crystal  space group  method  K0 [GPa]
ZrV2Te6  C2/m  rVV10  34